First-principles data

When a freestanding Hf₀.₅Zr₀.₅O₂ membrane with (001) faces and 6 cation layers, derived from the antipolar orthorhombic Pbca polymorph (hkl for a 10.0 × 5.2 × 5.1 Å cell, Hf/Zr planes alternating, 2 × (O → 2 F) per face per 53 Å²) is calculated with one-shot HSE06 on r2SCAN+rVV10 orbitals and geometries (remark: this method missed its lab check; the k-mesh can miss a band edge), the average bulk-referenced IP of the two surfaces is 9.23 eV.